compound & system & method & remark & uncorrected energy cost of creating a vacancy, taking O2 at 0 K as the reference state [eV] \\
\hline
slab of Pca2_1 Hf0.5Zr0.5O2(111) in contact on both sides with the (111) surface of short-circuited rhodium electrodes & 6 cation planes thick, ordered alloy, fcc Rh strained to fit the film, abrupt single-domain model, polarization counted from cubic fluorite, polarized from bottom to top, with one O vacancy in the outermost layer at the top interface, one per 45 Å², neutral cell & LDA on r2SCAN+rVV10 geometries & not checked against measurements & 3.70 \\